Au in Fm-3m, no. 225, migration of a substitutional Hf impurity atom into a neighboring V_Au, 2.92 Å jump with fractional vector 0, 0.5, 0.5 by LAK + a wind-force scattering model (remark: the same calculation in r2SCAN missed its lab check; may depend on the cell's size) => electron-wind coefficient K, the wind's effective charge times the resistivity (negative if pushed along the electron flow) (current along the jump) -321 μΩ cm